DFT results

According to r²SCAN+rVV10, monoclinic C5H8BF3N2 [P2_1/m, #11] has an electron density-of-states effective mass of 3.0 m0, an electron effective density of states (Nc) at room temperature of 1.3e+20 cm^-3, an energy separation to the next conduction band of 0.53 eV, a hole effective mass mh* of 3.1 m0, a density of states effective mass of holes of 7.4 m0 and a VB effective density of states at room temperature of 5.1e+20 cm^-3.
At the r²SCAN+rVV10 level, tetragonal Tl2HfI5Br [I4mm, #107] shows an electron density-of-states effective mass of 1.3 m0, an electron effective density of states (Nc) at room temperature of 3.9e+19 cm^-3, an energy separation to the next conduction band of 0.12 eV, a hole effective mass mh* of 0.88 m0, a density of states effective mass of holes of 3.0 m0 and a VB effective density of states at room temperature of 1.3e+20 cm^-3.